First-principles data

Q: What does GGA-PBEsol give for GaPSSe3 in P1 ((001) plane strained biaxially by +0.5%) (remark: without LO-TO splitting)?
A: The highest zone-center phonon is 501 cm⁻¹.

Task: estimate the r²SCAN result for Fr2CdH4 in I4/mmm (+3.6% shear strain between [001] and [110]) (remark: without LO-TO splitting).
Answer: highest zone-center phonon 1095 cm⁻¹